r²SCAN predicts that AgScTe2O8 (Cmmm) (at 600 K) has a median speed (heat carriers along the best direction) of 2.7 km/s and a median lifetime (heat carriers along the best direction) of 1.4 ps. r2SCAN+rVV10 gives Ba3OTe2 (Pnma, no. 62) (calculated at 300 K) a median speed (heat carriers along the worst direction) of 1.3 km/s and a median lifetime (heat carriers along the worst direction) of 16 ps.